| formula | symmetry | case | functional | calculated bandgap [eV] |
|---|---|---|---|---|
| AgCuHgI4 | P222 | under biaxial strain of +2.4% in the (100) plane | PBE | 0.52 |
| W6MoN7 | P-6m2 | +3% (11-20) biaxial strain, out-of-plane dimension fixed | PBEsol | 0.00 |